We ran PET-OMat-S (machine-learned potential) on Ni$_{2}$In$_{3}$Bi (space group Fmm2, #42) and found that its mean atomic volume is 20 Å³ per atom.
We ran DFT (r2SCAN) on KHCO$_{3}$ (potassium bicarbonate) (space group P$\bar{1}$, #2) and found that its mean atomic volume is 13 Å³ per atom.